Simulation summary

* melt-quenched amorphous InGaZnO4 (quench rate 270 K/ps), In atom (bonded to 6 O at 2.12 to 2.33 Å), quenched sample no. 5, free of defects: DFT-r2SCAN (remark: such values missed their lab check, which had only other elements; a learned potential made the glass) ¹¹⁵In NQCC (C_Q) -199 MHz, asymmetry parameter η of the electric field gradient tensor 0.30